First-principles data

Formula, Symmetry, Functional, E_f [eV/atom]
ZrCoSi, "Pnma, No. 62", r²SCAN, -0.81
HfMnNi₆, "P4/mmm, No. 123", r²SCAN, -0.31
Bi2Cu5B4O14, P-1, r²SCAN, -1.60
K₂HgSnS₄, "C2, No. 5", r²SCAN+rVV10, -0.89
TaVCo2, P4/mmm, r²SCAN, -0.16
Rb3HgPd2F9, P-3m1, r²SCAN, -2.14
V₅Mn₃, "P4/mmm, No. 123", r²SCAN, -0.15
NaNb3Te4O16, P21/m, r²SCAN, -1.96
LaNi₂GaSb, "P4/nmm, No. 129", r²SCAN, -0.71
Rb₂Tl₃NpS₆, "C2/m, No. 12", r²SCAN+rVV10, -0.92
TlBa₂F₈, "Imm2, No. 44", r²SCAN, -3.00
Tl₂InUTe₄, "P2/m, No. 10", r²SCAN+rVV10, -0.60
Na₄HgBi₂, "R3̄m, No. 166", r²SCAN+rVV10, -0.36
Y₆NiSn₂, "P6̄2m, No. 189", r²SCAN, -0.56
NiRu, "Pmmn, No. 59", r²SCAN, 0.11
AgCuPu2O8, P-1, r²SCAN, -1.87
ordered Zr₀.₅Ti₀.₅Al₂, "F4̄3m, No. 216", r²SCAN, -0.49
Rb6SeI2Br2, C2/m, r²SCAN+rVV10, -1.63
ZrTa₅Nb₄, "P4/mmm, No. 123", r²SCAN, 0.04
AgPbPuSe₃, "P2₁/m, No. 11", r²SCAN+rVV10, -1.01
ordered Ba₂.₅Ca₀.₅Mg₂, "P4/mmm, No. 123", r²SCAN, -0.04
Rb₃EuF₇, "Cm, No. 8", r²SCAN, -3.08
BaFeO₂Br, "C2/m, No. 12", r²SCAN+U, -2.20
Fe₂Co₂Al₇, "C2/m, No. 12", r²SCAN, -0.30